Calculated properties

Formula	System	Method	Remark	Total energy gain from adding 2 free F atoms, charge state 0 throughout [eV]	Total energy gain from adding 2 free F atoms, with the Fermi level at the bottom of the conduction band of amorphous InGaZnO$_4$ [eV]
O vacancy with 2 added F atoms near the amorphous SiO$_2$/amorphous InGaZnO$_4$ interface	d$_{int}$ = 2.2 Å (in a-InGaZnO$_4$, from interface #2)	HISS	one site in one model; not checked against measurements	9.40	9.40